Calculated properties

We ran PBEsol on r²SCAN+rVV10 geometries on an orthorhombic (Pca2_1) Hf$_{0.5}$Zr$_{0.5}$O$_2$(001) ferroelectric capacitor with W(110) electrodes at zero bias (8 cation planes thick, ordered alloy, bcc W strained to fit the film, abrupt single-domain model, polarization counted from cubic fluorite, with 1/2 O removed and 1/2 F added for each outermost cation at its top interface, polarized toward the top interface) (remark: not checked against measurements) and found that its n-type Schottky barrier shift at the top interface with respect to the stoichiometric case is -0.12 eV.

When a short-circuited Mo(110)/wurtzite Al$_{0.67}$Sc$_{0.33}$N(0001)/Mo(110) capacitor (8 cation planes thick, ordered alloy with zigzag chains of the rarer cation, bcc Mo strained to fit the film, single domain, with In in place of all the outermost cations at its top interface, polarized toward the top interface) is calculated with RPBE on r²SCAN+rVV10 geometries (remark: not checked against measurements; an interface reacted), the n-type Schottky barrier shift at the top interface with respect to the stoichiometric case is -0.32 eV.

When an orthorhombic (Pca2_1) ZrO$_2$(001) ferroelectric capacitor with W(110) electrodes at zero bias (8 cation planes thick, bcc W strained to fit the film, abrupt single-domain model, polarization counted from cubic fluorite, with 1/2 O added and 1/2 H added for each outermost cation at its top interface, polarized away from the top interface) is calculated with PBEsol on r²SCAN+rVV10 geometries (remark: not checked against measurements), the n-type Schottky barrier shift at the top interface with respect to the stoichiometric case is -0.15 eV.

We ran RPBE on r²SCAN+rVV10 geometries on a shorted capacitor of wurtzite AlN (0001) between Ru(0001) electrodes (8 cation planes thick, hcp Ru strained to fit the film, abrupt single-domain model, with 2/3 N added for each outermost cation at its top interface, polarized toward the top interface) (remark: not checked against measurements; sensitive to the k-mesh in the reference capacitor) and found that its n-type Schottky barrier shift at the top interface with respect to the stoichiometric case is -0.18 eV.

We ran RPBE on r²SCAN+rVV10 geometries on a hexagonal wurtzite Al$_{0.67}$Sc$_{0.33}$N(0001) slab between the Ti-terminated (111) surfaces of two TiN electrodes shorted together (8 cation planes thick, ordered alloy with zigzag chains of the rarer cation, rock-salt TiN strained to fit the film, abrupt single-domain model, with 1 N removed and 1 O added for each outermost cation at its top interface, polarized away from the top interface) (remark: not checked against measurements; the electrode is strained by up to 5.6%) and found that its n-type Schottky barrier shift at the top interface with respect to the stoichiometric case is 0.30 eV.

We ran LDA on r²SCAN+rVV10 geometries on the TiN/o-HfO$_2$/TiN stack in short circuit ((001)-oriented Pca2_1 film, Ti-terminated (111) electrodes) (8 cation planes thick, rock-salt TiN strained to fit the film, abrupt single-domain model, polarization counted from cubic fluorite, with 1/2 O added for each outermost cation at its top interface, polarized away from the top interface) (remark: not checked against measurements) and found that its n-type Schottky barrier shift at the top interface with respect to the stoichiometric case is -0.11 eV.

When a short-circuited Pt(111)/wurtzite AlN(0001)/Pt(111) capacitor (8 cation planes thick, fcc Pt strained to fit the film, abrupt single-domain model, with 1/3 N added for each outermost cation at its top interface, polarized away from the top interface) is calculated with RPBE on r²SCAN+rVV10 geometries (remark: not checked against measurements; an electrode reconstructed; an electrode reconstructed in the reference capacitor), the n-type Schottky barrier shift at the top interface with respect to the stoichiometric case is -0.83 eV.

We ran LDA on r²SCAN+rVV10 geometries on an orthorhombic (Pca2_1) Hf$_{0.5}$Zr$_{0.5}$O$_2$(001) ferroelectric capacitor with Mo(110) electrodes at zero bias (8 cation planes thick, ordered alloy, bcc Mo strained to fit the film, single domain, polarization counted from cubic fluorite, with Sn in place of all the outermost cations at its top interface, polarized toward the top interface) (remark: not checked against measurements; an interface reacted) and found that its n-type Schottky barrier shift at the top interface with respect to the stoichiometric case is 0.31 eV.

We ran TASK on r²SCAN+rVV10 geometries on the TiN/o-Hf$_{0.5}$Zr$_{0.5}$O$_2$/TiN stack in short circuit ((001)-oriented Pca2_1 film, Ti-terminated (111) electrodes) (8 cation planes thick, ordered alloy, rock-salt TiN strained to fit the film, abrupt single-domain model, polarization counted from cubic fluorite, with Hf in place of all the outermost cations at its top interface, polarized away from the top interface) (remark: not checked against measurements; the film became distorted at an interface; the reference film became distorted at an interface) and found that its n-type Schottky barrier shift at the top interface with respect to the stoichiometric case is -0.11 eV.

We ran TASK on r²SCAN+rVV10 geometries on a hexagonal wurtzite AlN(0001) slab between the Ti-terminated (111) surfaces of two TiN electrodes shorted together (8 cation planes thick, rock-salt TiN strained to fit the film, abrupt single-domain model, with 1/3 N added for each outermost cation at its top interface, polarized away from the top interface) (remark: not checked against measurements; sensitive to spin in the reference capacitor) and found that its n-type Schottky barrier shift at the top interface with respect to the stoichiometric case is 0.97 eV.